Simulation summary

When a surface Ti atom (bonded to 5 N, and to F of the adsorbate; 0.1 Å below the adsorbate-free surface's top heavy atom; one of 2 alike) beside intact adsorbed BF3 on clean TiN(100) surface (coverage 0.86 × 10¹⁴ cm⁻²) is calculated with RPBE ΔSCF on r2SCAN+rVV10 geometries (remark: its lab check passed, but had no case like this; its calibration, in a metal, may not carry over), the Ti 2p3/2 core-level binding energy (CLBE, Fermi-level reference, aligned to one measured peak) is 454.87 eV.
When a surface Ti atom (bonded to 8 Si, and to Cl of the adsorbate; level with the adsorbate-free surface's top heavy atom; one of 3 alike) beside reacted SiHCl3 (split into Cl2HSi (on Si and Ti) and Cl (on Ti)) on bare C54-phase TiSi2(001) (coverage 0.64 × 10¹⁴ cm⁻²) is calculated with r2SCAN ΔSCF on r2SCAN+rVV10 geometries (remark: its lab check passed, but had no case like this; the thin slab distorts; the surface is metastable, as it has a lower form; its calibration, in a metal, may not carry over; other products may be lower), the Ti 2p3/2 core-level binding energy (CLBE, Fermi-level reference, aligned to one measured peak) is 453.93 eV.